We ran HSE03 on NaSbO3 (space group P4/mbm, No. 127) and found that its computed smallest valence-to-conduction band gap at the same k-point is 2.884 eV. Experimentally, NaSbO3 (ilmenite, R-3) has a band gap of 3.6 eV.
We ran HSE06@PBE on ordered Hf0.2Zr0.8O2 (space group I4/m, No. 87) (biaxially strained by +1.5% in the (001) plane, cell otherwise fixed) and found that its computed smallest valence-to-conduction band gap at the same k-point is 5.470 eV.
When PbGeO3 (space group Cm, No. 8) is calculated with r²SCAN, the computed smallest valence-to-conduction band gap at the same k-point is 0.771 eV.
We ran r2SCAN+D3(BJ) on ordered GaP0.75As0.25 (space group P-4m2, No. 115) and found that its computed smallest valence-to-conduction band gap at the same k-point is 1.842 eV.